Simulation summary

Compound & Symmetry & Case & Functional & Remark & Result & experimental value \\
\hline
BaAu2Sn & R-3m & - & DFT (r2SCAN) & - & energy of formation -0.61 eV/atom & - \\
tetragonal gallium(III) antimonide (GaSb) & P4$_2$/mnm, No. 136 & - & DFT (r2SCAN) & - & lattice constant a 7.495 Å; lattice constant c 4.341 Å; density 5.216 g/cm³; mean distance to the nearest neighbour 2.642 Å; shortest distance between two atoms 2.642 Å & GaSb (cubic, F-43m): density 5.61 g/cm³ \\
tetragonal MgLa$_2$YO & P4/mmm, No. 123 & neutral antisite Y on the La sublattice, 30-site supercell & hybrid DFT (HSE06) & - & density of states within about 0.4 eV of the Fermi level 0.683 states/eV per atom & - \\
cubic platinum dinitride (PtN$_2$) & Pa$\bar{3}$, No. 205 & - & PET-OMAD-S (machine-learned potential) & - & volume 9.2 Å³/atom & - \\
tetragonal Ni$_{12}$In$_2$AlGa & I4/mmm, No. 139 & - & DFT (r2SCAN) & doubtful: it includes the strain energy of another functional's geometry & energy of formation -0.20 eV/atom & - \\
rhombohedral Sc$_8$C$_3$Se$_3$O & R$\bar{3}$m, No. 166 & neutral Sc self-interstitial, 30-site supercell & DFT (PBEsol) & - & density of states within about 0.4 eV of the Fermi level 0.431 states/eV per atom & - \\
Ca2AuGe2 & C2/m & Ta substituting for Ca (11-fold site), 1 in 12 & DFT (r2SCAN) & - & substitution energy 3.31 eV & - \\
orthorhombic Mg$_2$La$_3$Au$_3$Sn & Amm2, No. 38 & - & r2SCAN+SOC & - & density of states within about 0.4 eV of the Fermi level 0.590 states/eV per atom & - \\
rhombohedral Ba$_2$SrAg (11$\bar{2}$0) surface & R3m, No. 160 & 6.8 Å thin film & r2SCAN+D3(BJ)-ATM & - & work function 2.46 eV & - \\
hexagonal Y$_2$TeS (11$\bar{2}$0) surface & P6$_3$/mmc, No. 194 & 4.0 Å thin film & hybrid DFT (HSE06) & - & work function 3.53 eV & - \\
tetragonal NbCo$_2$Al$_3$ (110) surface & P4/mmm, No. 123 & 8.0 Å thin film & DFT (PBEsol) & - & density of states within about 0.2 eV of the Fermi level 0.826 states/eV per atom & - \\
tetragonal AgIn$_6$Bi & P4/mmm, No. 123 & - & r2SCAN+SOC & - & density of states within about 0.4 eV of the Fermi level 0.416 states/eV per atom & - \\